DFT (PBEsol) gives a (010)-oriented SrBiO$_{2}$Cl surface (#11) (6.3 Å slab) a surface energy per unit area of 0.55 J/m2. HSE12s predicts that a (100)-oriented Hf$_{2}$Ta$_{3}$VC$_{6}$ surface (#12) (4.7 Å slab) (remark: doubtful: it includes the strain energy of another functional's geometry) has a surface energy per unit area of 3.90 J/m2.